Calculated properties

4H-carborundum in P63mc, Ir_Si, hexagonal Si site, spin moment 2 μB in charge state -1 and 3 μB in charge state -2
functional: DD-r2SCAN
remark: such values missed their lab check
Eem^vert (e⁻ capture, initial q = -1): 0.28 eV
vertical absorption energy for exciting an electron from the defect at charge -2 to the conduction band: 0.86 eV
vertical emission energy for radiative hole capture at charge state -2: 2.64 eV
vertical hole photoionization energy of the defect in charge state -1: 3.22 eV

Mo in Im-3m, Ir on Mo's site at the 1/2⟨111⟩ screw dislocation, Burgers vector 1/2⟨111⟩, line along ⟨111⟩, one defect per 8.1 Å of line
functional: PBEsol
Ir nearest-neighbour distance at the dislocation core: 2.65 Å
Löwdin Q(Ir), core site: 0.21 e
distance from the dislocation core center to the most stable site: 1.6 Å
excess Voronoi cell volume at its preferred segregation site in the solute-free core: 3.3 %

clean Ti-terminated TiN(111) surface with an adsorbed Sb_4 cluster, energetically preferred flat adsorption geometry
functional: PBEsol
remark: includes a change of the slab's own moment; the slab's magnetism may be an artefact
shortest Sb-Sb distance in the cluster: 3.39 Å
shortest distance to a surface Ti atom: 2.78 Å
Q_Bader of the cluster: -3.00 e
net spin magnetisation of the cluster by Hirshfeld partitioning: 0.0 Bohr magnetons
cluster–support adhesion energy, E_adh (gas-phase cluster fixed in the adsorbed geometry as reference, positive for binding): 17.06 eV

amorphous SiCN:H dielectric whose H atomic fraction is 39% (represented by Si36N22C28H54), reaction Si-H + HCl → Si-Cl + H2 of one molecule with one Si-H bond, at one 1.5 Å bond picked for a low product, with the attacked Si bonded to 1 H, 1 N and 2 C, and the leaving H to 1 Si
functional: r2SCAN+rVV10
remark: barely checked against measurements; the glass is a bond-switching model; probably about 0.2 eV too low, to judge by coupled cluster on molecules
energy of the transition state with respect to the separated reactants (free molecule and glass): 0.86 eV
activation energy relative to the molecule's lowest-energy state next to the bond: 1.24 eV

β-gallia, gallium vacancies, RTA at 300 K, tetrahedral Ga position, charge state -3, 1 × 10²⁰ defects per cm³, phonon–carrier scattering not included
functional: PBEsol (partly with r2SCAN force constants) + T-matrix and Boltzmann transport
remark: the same calculation in r2SCAN missed its lab check on dopants that give free carriers; the defect's scattering is probably a little low; the change in the bonds probably reaches beyond the atoms calculated; a lower structure may have been missed; this charge state may not be the stable one
upper cutoff frequency for 50% of the cumulative phonon thermal conductivity: 1.9 THz
phonon mean-free-path threshold below which 50% of heat conduction occurs: 70 nm

gas-phase reaction e + Se(CF3) → CF3⁺ + Se + 2e
functional: ωB97M-V//ωB97X-D3(BJ)
remark: not checked against measurements
thermochemical reaction threshold ΔE(0 K): 11.59 eV

scission of CH2OH* into HCHO* and H* on the (011) face of PtSi terminated by Si (axes b < a < c)
functional: optB88-vdW//rev-vdW-DF2
remark: the same calculation in rev-vdW-DF2 missed its lab check
activation energy (Ea) relative to the adsorbed reactant state: 0.89 eV

gas-phase metathesis RuOF4 + SiH3N(CH3)2 → RuO(N(CH3)2)F3 + SiH3F
functional: ωB97X-D3(BJ)
distance between the Ru and F atoms of the reacting bond in the first reactant: 1.83 Å
Ru–F Mayer bond order in the first reactant (reacting bond): 0.83
Ru Hirshfeld charge (first reactant): 1.00 e
bond distance d(Si–N) (reactant 2, reacting bond): 1.72 Å
Mayer bond order (MBO) of the reactive Si–N bond in the second reactant: 1.11
net atomic charge of Si in the second reactant from Hirshfeld analysis: 0.34 e

bare Cu(111), inhibitor layer of methanesulfonic acid (bound by MeSO3H → CH3SO3* + ½ H2), 1.48 nm² cell
functional: RPBE//r2SCAN+rVV10
remark: r2SCAN+rVV10 missed its lab check on layers' densities and losses
reaction energy per molecule for raising the grafting density from 0 to 0.7 nm⁻²: 0.04 eV
reaction energy per molecule for raising the grafting density from 0.7 to 1.3 nm⁻²: 0.26 eV
reaction energy per molecule for raising the grafting density from 1.3 to 2 nm⁻²: 0.06 eV
reaction energy per molecule for raising the grafting density from 2 to 2.7 nm⁻²: 0.17 eV
reaction energy per molecule for raising the grafting density from 2.7 to 3.4 nm⁻²: 0.43 eV
reaction energy per molecule for raising the grafting density from 3.4 to 4 nm⁻²: 0.07 eV

cubic BAs in F-43m, interstitial P, charge -1, no free-carrier scattering, 1e20 defects/cm³
functional: PBEsol (partly with r2SCAN force constants) + T-matrix and Boltzmann transport
remark: the same calculation in r2SCAN missed its lab check on dopants that give free carriers; from a small supercell, whose images affect the defect strongly
lattice thermal conductivity κL at 300 K for a boundary mean free path of 20 nm: 16.0 W m⁻¹ K⁻¹
lattice thermal conductivity κL at 300 K for a boundary mean free path of 100 nm: 36.2 W m⁻¹ K⁻¹
lattice thermal conductivity κL at 300 K for a boundary mean free path of 1000 nm: 63.9 W m⁻¹ K⁻¹

gaseous AlMe(OMe)2, name: dimethoxo(methyl)aluminium
functional: ωB97M-V//ωB97X-D3(BJ)
remark: the ion is at best metastable
r_rms (added-electron orbital, anion at its optimized geometry): 2.4 Å

CNC(CH3)(O)NC* → CH3C(O)NC* + CN* on Ni(111)
functional: optB88-vdW//rev-vdW-DF2
remark: the same calculation in rev-vdW-DF2 missed its lab check
activation energy (Ea) relative to the adsorbed reactant state: 0.01 eV

vanadium aluminium carbide in P63/mmc, vacancy-assisted Co migration, substituting for Al, as a complex with a vacant Al site
functional: RPBE on r2SCAN geometries
remark: the same calculation in r2SCAN missed its lab check
Q at fixed vacancy concentration: 0.90 eV

wurtzite ZnO in P63mc, interstitial Li, charge +1, no free-carrier scattering, 1e20 defects/cm³, averaged over directions
functional: r2SCAN + T-matrix and Boltzmann transport
remark: this method missed its lab check on dopants that give free carriers; the defect's scattering is probably a little low
lattice thermal conductivity κL at 300 K for a boundary mean free path of 20 nm: 9.16 W m⁻¹ K⁻¹
lattice thermal conductivity κL at 300 K for a boundary mean free path of 100 nm: 16.8 W m⁻¹ K⁻¹
lattice thermal conductivity κL at 300 K for a boundary mean free path of 1000 nm: 27.0 W m⁻¹ K⁻¹

zincblende Al0.67Sc0.33N with 2.08% of the cations replaced by Mg and 2.08% of the anions by O, stress-free, Al31Sc16MgN47O SQS supercell, one configuration
functional: r2SCAN+rVV10
effective CN of Al: 4.0
average bond length of Al: 1.910 Å
effective CN of Sc: 4.0
average bond length of Sc: 2.071 Å
effective CN of Mg: 4.0
average bond length of Mg: 2.041 Å

the gas-phase dissociative electron attachment e⁻ + SiH(NH2)3 → SiH(NH2)2 + NH2⁻
functional: CCSD(T)//ωB97X-D3(BJ)
remark: not checked against measurements
thermochemical reaction threshold ΔE(0 K): 4.03 eV

amorphous 2:1:1 indium-gallium-zinc oxide, O atom (neighbours Ga at 1.85 Å (which has 5 O), Zn at 2.10 Å (4 O), Zn at 2.10 Å (4 O), In at 2.17 Å (6 O); 2.37 Å from the defect) at interstitial H (charge -1; as H on metal; nearest metals In at 1.8 Å, Zn at 1.9 Å, Zn at 1.9 Å, Zn at 2.3 Å and Ga at 3.2 Å)
functional: LAK ΔSCF on r2SCAN geometries
remark: not checked against measurements; a learned potential made the glass; usually not the lowest form at this charge; without the cell's charged background, about 0.2 eV higher per unit of positive charge
O 1s XPS binding energy shift vs. the mean over O atoms in the defect-free film: -0.10 eV

Rh5Ge3 in Pbam, r2SCAN structure, axes c < a < b
functional: HSE06
G/A (ballistic) across (001): 0.398 ×10¹⁵ S/m²
G/A (ballistic) across (100): 0.400 ×10¹⁵ S/m²
G/A (ballistic) across (010): 0.294 ×10¹⁵ S/m²
G/A (ballistic) across (110): 0.371 ×10¹⁵ S/m²
G/A (ballistic) across (101): 0.399 ×10¹⁵ S/m²
G/A (ballistic) across (011): 0.390 ×10¹⁵ S/m²

reaction [CoCl2]2(g) + 2 SiH2Cl2(g) → Co2Si(s) + SiCl4(g) + 4 HCl(g)
functional: rev-vdW-DF2
remark: this method missed its lab check, putting depositions too far uphill
ΔEel for the reaction: -2.96 eV
Gibbs free energy of reaction at 200 °C and 1 bar partial pressure of each gas: -3.68 eV
Gibbs free energy of reaction at 300 °C and 1 bar partial pressure of each gas: -3.81 eV
Gibbs free energy of reaction at 400 °C and 1 bar partial pressure of each gas: -3.95 eV

P42/nmc Hf0.5Zr0.5O2 containing 12.5 cation% Gd, 6.25 cation% Ge and compensating vacancies on 3.12% of O sites, stress-free, Hf13Zr13Gd4Ge2O62 SQS supercell, one configuration
functional: HSE06
remark: not checked against measurements; the tetragonal cell is distorted, and is tetragonal only on average; 4f levels left out
calculated band-gap energy (counting any defect levels): 5.5 eV

RuF2 adsorbed on Al-terminated RuAl(100)
functional: r2SCAN+rVV10//rev-vdW-DF2
remark: the same calculation in rev-vdW-DF2 missed its lab check
E_form (ref. Ru(s), HF(g), H2(g)): -1.49 eV

gas-phase reaction SiCl3OCH(CH2N(CH3)2)(CH3) → CH3N(CH3)CH2CHCH2 + SiCl3OH
functional: ωB97M(2)//PBE0-D3(BJ)
remark: the same calculation in ωB97M-V missed its lab check on main-group barriers
enthalpy barrier at 298 K for one step: 232.9 kJ mol⁻¹

amorphous 2:1:3 indium-gallium-zinc oxide, O atom (neighbours Zn at 1.94 Å (which has 4 O), Zn at 1.99 Å (4 O), In at 2.10 Å (6 O), In at 2.25 Å (5 O); 2.75 Å from the defect) at an O vacancy holding one H (charge -1; as H on metal; the missing O was bonded to 2 In and 1 Zn; nearest metals Zn at 1.8 Å, In at 2.1 Å, In at 2.3 Å, In at 3.3 Å and In at 3.4 Å)
functional: r2SCAN ΔSCF
remark: not checked against measurements; a learned potential made the glass; metals trap two of the electrons, and in HSE06 such forms are almost never as stable as charge +1; includes a lasting rearrangement of the glass; without the cell's charged background, about 0.2 eV higher per unit of positive charge
O 1s XPS binding energy shift vs. the mean over O atoms in the defect-free film: 0.11 eV

gas-phase protolysis Al(CH3CH(CH3)O)(CH3)2 + HCl → Al(CH3CH(CH3)O)(CH3)Cl + CH4
functional: transition-state theory with Eckart tunneling on CCSD(T)//ωB97X-D3(BJ)
remark: the same calculation in ωB97M-V missed its lab check on rates
log10 of the high-pressure-limit rate constant (cm³ molecule⁻¹ s⁻¹) at 100 °C: -16.4
log10 of the high-pressure-limit rate constant (cm³ molecule⁻¹ s⁻¹) at 200 °C: -15.9
log10 of the high-pressure-limit rate constant (cm³ molecule⁻¹ s⁻¹) at 300 °C: -15.5
log10 of the high-pressure-limit rate constant (cm³ molecule⁻¹ s⁻¹) at 400 °C: -15.2